- the second transition state in the aqueous cleavage of the Ge-O bond of Ge(OH)3-OSiH3 (a cluster model of SiGe's oxide) by OH⁻, 4 further explicit waters, etchant at 1 mol/L, associative path; at this point: H transfer: B3LYP-D4/C-PCM Ge-O distance (bond to the leaving group) 1.845 Å, magnitude of the imaginary frequency 175 cm-1
- chromium adatom on free-standing single-layer 1T-PtSe2: r2SCAN+rVV10 with spin–orbit coupling (remark: the same atoms are lower as another defect; such values missed their lab check) transition level above valence band (+1/0) 0.51 eV, transition level below conduction band (+1/0) 0.89 eV, transition level relative to the vacuum level (+1/0) -5.25 eV, transition level above valence band (0/-1) 1.20 eV, transition level below conduction band (0/-1) 0.20 eV, transition level relative to the vacuum level (0/-1) -4.55 eV
- hydroxylated hexagonal La2O3(0001), with 10.0 OH per nm², surface O atom (bonded to H and 3 La; donating an H bond to F; 0.2 Å below the adsorbate-free surface's top heavy atom) beside reacted ClF3 (split into ClF2 (on La) and F (on La)), coverage 0.83 per nm²: r2SCAN ΔSCF on r2SCAN+rVV10 geometries (remark: its lab check passed, but had no case like this; one of several forms of this termination; the surface is metastable, as it has a lower form; the substrate's O line converged slowly; other products may be lower) initial-state part of the O 1s shift (relative to the substrate's own line) 0.48 eV
- third intermediate in the aqueous cleavage of the Si-N bond of Si(NHSiH3)F2-NHSiH3 (a cluster model of silicon nitride) by two HF, 3 further explicit waters, etchant at 1 mol/L, its parts already together, associative path; at this point: adduct: ωB97M-V/SMD//B3LYP-D4 Si-N Wiberg bond order (bond to the leaving group) 0.60, intrinsic atomic orbital charge on the central Si 1.98 e, intrinsic atomic orbital charge on the leaving N -0.99 e
- clean NiSi(010) surface (indexed in Pnma with b as the shortest axis), Al atom (bonded to C and 2 Cl, and to Si of the surface) of intact adsorbed AlMeCl2, 0.89 nm⁻² coverage: r2SCAN+rVV10 (remark: the thin slab distorts; the surface is metastable, as it has a lower form; at best metastable, as a reacted form is lower) bond length Al-C 1.94 Å, shortest bond length Al-Cl 2.23 Å, longest bond length Al-Cl 2.33 Å, bond length Al-Si (to the surface) 2.49 Å, height above the adsorbate-free surface's top heavy atom 2.3 Å
- amorphous-phase ZrO2, reaction Zr-O + H2S → Zr-SH + H-O of one molecule with one Zr-O bond, for one representative 2.18 Å Zr–O bond, attacked Zr coordinated by 7 O, leaving O by 3 Zr, at 102° and 103° to the breaking bond: PBE0-D3(BJ) on r2SCAN+rVV10 geometries (remark: the same calculation in r2SCAN+rVV10 missed its lab check on reaction energies; a learned potential made the glass; other bonds change too; the search is unsure in glasses with a metal; the attacked bond doesn't fully break) reaction energy (from the free gas and the empty glass, negative if favourable) 1.61 eV
- rock-salt MgO with 1 Ga for Mg and 1 Li for Mg in 16 formula units, lowest arrangement found, stress-free, space group I4/mmm, pseudocubic axes a ≤ b ≤ c: DFT-PBEsol (remark: the same calculation in r2SCAN+rVV10 missed its lab check) soft-mode frequency along a 357 cm-1, soft-mode frequency along b 357 cm-1, soft-mode frequency along c 355 cm-1, soft-mode share of the ionic permittivity along a 0.18, soft-mode share of the ionic permittivity along b 0.18, soft-mode share of the ionic permittivity along c 0.26
- reaction Mo(CH2CHCH2)Cp(CO)2* → Mo(CH2CHCH2)Cp(CO)* + CO* on Mo(321): optB88-vdW//rev-vdW-DF2 (remark: the same calculation in rev-vdW-DF2 missed its lab check) energy of the transition state relative to the gas-phase reactant -4.72 eV
- SiHCl3 + SiF4 → SiCl3F + SiHF3 (gas-phase ligand exchange): transition-state theory with Eckart tunneling on PW6B95-D3(BJ)//ωB97X-D3(BJ) (remark: not checked against measurements) log10 of the rate constant in cm³ molecule⁻¹ s⁻¹ (100 °C, high-pressure limit) -39.8, log10 of the rate constant in cm³ molecule⁻¹ s⁻¹ (200 °C, high-pressure limit) -34.4, log10 of the rate constant in cm³ molecule⁻¹ s⁻¹ (300 °C, high-pressure limit) -30.8, log10 of the rate constant in cm³ molecule⁻¹ s⁻¹ (400 °C, high-pressure limit) -28.3
- amorphous InGaO_x (In/Ga = 1/5), O atom (bonded to 4 Ga at 1.86 to 2.30 Å), pristine structure from quench run 4: HSE06 on r2SCAN geometries (remark: such values missed their lab check; a learned potential made the glass) quadrupole coupling C_Q of ¹⁷O -3.26 MHz
- SiC (polytype 3C, space group F-43m, dopant Be, Si-site dopant occupancy 3.12%, concentration 1.5×10²¹ cm⁻³), regular array of uncharged dopant atoms, r2SCAN-optimized cell of the undoped host, site point group 3m, spin-orbit effects omitted: TASK on r2SCAN geometries (remark: not checked against measurements; another form is close in energy, and other methods may prefer it; its carriers are neither clearly free nor bound) shift of the conduction band edge on doping (aligned at the host's cores) 0.155 eV, spectral weight kept by the conduction band edge 99 %, share of the conduction band edge on Be 0.6 %, spin splitting of the conduction band edge (minority minus majority) 0.006 eV
- β-ZrF4(100) with one added ZrF4 unit, reaction Zr* + 4 F* + Hacnac(g) → ZrF3(acnac)(g) + HF(g) (acnac = 4-iminopent-2-en-2-olate) at the added Zr atom (originally bonded to 6 F), 1.54 nm² cell: ωB97M-V//r2SCAN+rVV10 (remark: r2SCAN+rVV10 missed its lab check on which materials etch) overall reaction energy per atom removed 1.85 eV
- amorphous In-Zn oxide (In:Zn = 5:1), Zn atom (bonded to 4 O at 1.97 to 2.09 Å), defect-free, quenched sample 3: DFT (r2SCAN) (remark: such values missed their lab check; a learned potential made the glass) quadrupole coupling C_Q of ⁶⁷Zn -21.8 MHz, field-gradient asymmetry η 0.84
- BAs:S (F-43m, [S] = 2.3×10²¹ cm⁻³, 6.25% of the As sublattice), neutral dopants arranged periodically, fixed undoped r2SCAN cell, without spin-orbit interaction: LAK on r2SCAN geometries (remark: not checked against measurements) shift of the valence band edge on doping (aligned at the host's cores) -0.166 eV, spectral weight kept by the valence band edge 97 %, share of the valence band edge on S 2.2 %, shift of the conduction band edge on doping (aligned at the host's cores) -0.173 eV, spectral weight kept by the conduction band edge 96 %, share of the conduction band edge on S 8.0 %
- bare, unpassivated (001) surface of the monoclinic polymorph of HfO2, surface Hf atom (bonded to 5 O and H; 0.9 Å below the adsorbate-free surface's top heavy atom) beside intact adsorbed GeH4, 0.95 nm⁻² coverage: PBEsol ΔSCF on r2SCAN+rVV10 geometries (remark: its lab check passed, but had no case like this; the surface is metastable, as it has a lower form; its calibration, in a metal, may not carry over; at best metastable, as a reacted form is lower; less sure for a transition metal in a compound) core-level Hf 4f7/2 binding energy (from the vacuum level of the adsorbate-free surface, calibrated to one measured line) 21.77 eV
- gas-phase ligand exchange Mo(CH2CHCH2)Cp(CO)2 + SiH3N(CH3)2 → Mo(N(CH3)2)Cp(CO)2 + SiH3CH2CHCH2: transition-state theory with Eckart tunneling on r2SCAN-D4//ωB97X-D3(BJ) (remark: not checked against measurements; a lower saddle may exist) log10 of the rate constant in cm³ molecule⁻¹ s⁻¹ (100 °C, high-pressure limit) -44.0, log10 of the rate constant in cm³ molecule⁻¹ s⁻¹ (200 °C, high-pressure limit) -38.3, log10 of the rate constant in cm³ molecule⁻¹ s⁻¹ (300 °C, high-pressure limit) -34.5, log10 of the rate constant in cm³ molecule⁻¹ s⁻¹ (400 °C, high-pressure limit) -31.8